Crystal  Space group  Method  Mean energy of a set of vacancies [eV]
Hf11ZrNi12  Imm2  r²SCAN  2.25